Computed values

[r²SCAN+rVV10 with HSE06 band edges] monolayer WS2 on TaS2 (remark: this method failed a lab check: a barrier's change between two contacts, against spectra): Schottky barrier height for electrons = 1.98 eV, Schottky barrier height for holes = 0.0895 eV
[r²SCAN+rVV10] Pt(111) on MgTe(11-20): shortest film–substrate distance = 2.54 Å, interface dipole Δ = 1.37 eV
[a dielectric-dependent hybrid with spin–orbit coupling] BiInO3/AgTaO3 on NdScO3(001): valence-band edge of BiInO3 above that of AgTaO3 = 0.0314 eV, calculated bandgap of BiInO3 = 3.55 eV, calculated bandgap of AgTaO3 = 3.19 eV
[r²SCAN+rVV10] Ti3Al(10-10) on PbO(100) (remark: this method failed a lab check: work of separation): work of separation per unit area = 1.17 J m-2
[r²SCAN+rVV10 with HSE06 band edges] BiTaO4(010) on a CaNb2O4(010) substrate: valence-band edge of BiTaO4 above that of CaNb2O4 = -3.67 eV, conduction-band edge of BiTaO4 above that of CaNb2O4 = -1.55 eV
[r2SCAN meta-GGA] F solute in Al at 600 K: GB segregation free energy = -0.747 eV, ΔE_seg (deepest site) = -0.688 eV, volume misfit of the solute atom = 4.63 Å³
[G0W0 with spin-orbit coupling] Be2HfF8 in I4_1/acd, tetragonal: calculated band gap = 12.0 eV
[r²SCAN with HSE06 band edges] CoSi/Si(100) stack: Schottky barrier height for electrons = 0.677 eV, Schottky barrier height for holes = 0.442 eV [experiment: CoSi on Si: Schottky barrier for electrons = 0.68 eV (n-type Si), Schottky barrier for holes = 0.38 eV (p-type)]
[r²SCAN+rVV10 with HSE06 band edges] R32 Ni3Se2(10-11) on Pm-3m BaSnO3(100), fit 3 (remark: this method failed a lab check: a barrier's change between two metals on one substrate): Schottky barrier height for electrons = 0.287 eV, Schottky barrier height for holes = 2.30 eV
[r²SCAN+rVV10] P-3m1 PtSe2(0001) on P-3m1 MgCl2(0001) (remark: this method failed a lab check: work of separation): work of separation per unit area = 0.245 J m-2
[r²SCAN+rVV10] P63/mmc Tm(10-11) on Fm-3m CaF2(111): shortest film–substrate distance = 2.23 Å, interface dipole Δ = 1.44 eV
[r²SCAN+rVV10] Pt(100) on RuO2(110): work of separation per unit area = 2.08 J m-2, shortest film–substrate distance = 1.92 Å, work function of Pt minus that of RuO2 = 0.338 eV
[r²SCAN+rVV10 with HSE06 band edges] trigonal SiO2(10-10) on a hexagonal CuAlO2(11-20) substrate: valence-band edge of SiO2 above that of CuAlO2 = -2.76 eV, conduction-band edge of SiO2 above that of CuAlO2 = 1.60 eV
[r2SCAN meta-GGA] ordered Hf0.25Ti0.75FeSb in Pm, monoclinic: modulus of rigidity = 45 GPa, tensile modulus = 119 GPa
[r²SCAN+rVV10] Rb2PtCl6(111) on Ge(111): work of separation per unit area = 0.617 J m-2, shortest film–substrate distance = 2.25 Å, interface dipole Δ = 0.213 eV
[r²SCAN+rVV10 with HSE06 band edges] SnS2(0001) on a La4Ti3O12(0001) substrate: valence-band edge of SnS2 above that of La4Ti3O12 = -1.02 eV, conduction-band edge of SnS2 above that of La4Ti3O12 = -3.24 eV
[r²SCAN+rVV10] MgI2(0001) on tetragonal HfO2(101): work of separation per unit area = 0.258 J m-2, shortest film–substrate distance = 3.40 Å, interface dipole Δ = -0.117 eV
[a dielectric-dependent hybrid with spin–orbit coupling] CaSnO3/NaSbO3 heterojunction, pseudomorphic on LSAT(001) (remark: this method failed a lab check: barrier for electrons): conduction-band edge of NaSbO3 above that of CaSnO3 = -1.92 eV
[r²SCAN+rVV10 with HSE06 band edges] ZrSSe/HfSe2 heterobilayer (remark: this method failed a lab check: barrier for holes): valence-band edge of HfSe2 above that of ZrSSe = 0.433 eV
[r2SCAN meta-GGA] Ag/Ru interface: interfacial energy = 1.35 J m-2, interfacial work of separation = 2.40 J m-2
[HSE06 with r²SCAN's spin-orbit shift] Mo0.75W0.25Te2 on MoSe2: calculated bandgap of MoSe2 = 1.79 eV, calculated bandgap of Mo0.75W0.25Te2 = 1.33 eV
[r²SCAN+rVV10] BiOBr(001) on PrOBr(001): work of separation per unit area = 0.406 J m-2, shortest film–substrate distance = 3.64 Å, interface dipole Δ = -0.210 eV
[r²SCAN+rVV10] V(110) on Zr-ended CaZrO3(010) (orthorhombic perovskite structure) (remark: this method failed a lab check: a work of adhesion's change between two substrates): interface separation energy = 2.28 J m-2, work of adhesion (capped at twice the metal surface energy) = 2.28 J m-2, Young's contact angle = 103 °
[r²SCAN+rVV10] TaO2(100) on MgI2(01-11), coincidence cell 3: shortest film–substrate distance = 1.95 Å, interface dipole Δ = -0.125 eV
[r²SCAN+rVV10] TeO3 in R32, rhombohedral: ΔHf = -1.0 eV per atom [experiment: TeO3 (R-3c): formation enthalpy = -348 kJ/mol (298 K)]
[HSE06 with spin–orbit coupling] Al0.6875Ga0.3125N/Al0.9375Ga0.0625N on GaN(0001): conduction-band edge of Al0.9375Ga0.0625N above that of Al0.6875Ga0.3125N = 0.404 eV, calculated bandgap of Al0.6875Ga0.3125N = 4.45 eV, calculated bandgap of Al0.9375Ga0.0625N = 4.93 eV
[r²SCAN+rVV10 with HSE06 band edges] P4/nmm BaHCl(001) on P63/mmc BN(0001): valence-band edge of BaHCl above that of BN = 0.553 eV, conduction-band edge of BaHCl above that of BN = -0.531 eV
[r²SCAN+rVV10] MgBr2(0001) on SnSe(100) [Pnma]: work of separation per unit area = 0.218 J m-2, shortest film–substrate distance = 3.65 Å, interface dipole Δ = -0.118 eV
[r²SCAN+rVV10 with HSE06 band edges] perovskite CaSnO3(001) on a Bi2Al4O9(010) substrate: valence-band edge of CaSnO3 above that of Bi2Al4O9 = -0.877 eV, conduction-band edge of CaSnO3 above that of Bi2Al4O9 = -0.529 eV
[r2SCAN meta-GGA] IrNi deposited on HfO2 (remark: a learned potential made the glass; this method failed a lab check: effective work function on HfO₂): effective work function = 4.58 eV
[r²SCAN+rVV10 with HSE06 band edges] NaBr(100) on a Cs2O(10-14) substrate, coincidence cell 2: valence-band edge of NaBr above that of Cs2O = -1.73 eV, conduction-band edge of NaBr above that of Cs2O = 1.34 eV
[r2SCAN meta-GGA] GaN/SixZr1−xO2 (x = 0.8) interface (remark: a learned potential made the glass): density ρ of the insulating film = 2.63 g/cm^3, electronic contribution to the insulator's dielectric constant = 2.40